Computed values

[HSE06 ΔSCF on r²SCAN+rVV10 geometries] F/a-HfO2 at 6.7 F atoms nm⁻², surface Hf atom (bonded to 5 O and F, and to Cl of the adsorbate; 3.4 Å below the adsorbate-free surface's top heavy atom) beside reacted Si2Cl6 (split into Cl5FSi2 (with F from the slab, on Hf) and Cl (on Hf)), adsorbed at an areal density of 0.84/nm² (remark: its lab check passed, but had no case like this; one small patch, and a learned potential made the glass; the surface is metastable, as it has a lower form; its calibration, in a metal, may not carry over; other products may be lower; less sure for a transition metal in a compound): Hf 4f7/2 BE (vs. E_vac of the adsorbate-free surface, one-point calibration to experiment) = 22.60 eV